Computed values

DFT-r2SCAN run on AlNbO3 (space group P2/c, #13) finished: magnetic moment per atom = 0.00 μB per atom
DFT-r2SCAN run on BaZn2S3 (space group Cmc21) finished: magnetic moment per atom = 0.00 μB per atom
DFT-r2SCAN run on CdZn4O5 (space group I-4, #82) finished: magnetic moment per atom = 0.00 μB per atom
DFT-r2SCAN run on Ca2Os2O7 (space group P3121) finished: magnetic moment per atom = 0.00 μB per atom